Computed values

a Ge dangling bond (backed by two Ge and one O) near the interface of GeO2 on Ge(001), 0.9 Å into the Ge from interface 1, total charge 0, reaction: Ge-H + NH3 → Ge-NH2 + H2 | RPBE (remark: one path at one site in one model; the bonds that change differ from those named; an end point may not be fully relaxed; may include a change elsewhere in the stack; more than one step, with one saddle converged; not checked against measurements) | TS energy vs. isolated neutral passivated site + NH₃(g): 2.62 eV